| Compound | Space group | System | Theory | Remark | Result |
|---|---|---|---|---|---|
| orthorhombic BAl₃Sb₄ | Pmm2 | - | DFT (LDA) | - | volume 24.8 Å3/atom |
| tetragonal PtNiAl₂ | P4/mmm | +3.38% shear, axes [010] and [001] | DFT-PBEsol | without LO-TO splitting | ω_max(Γ) 387 cm-1 |